In₄AlP₅ [R3m] | PET-MAD-S 1.6 (machine-learned potential) | elastic Debye temperature θ_D 313.3 K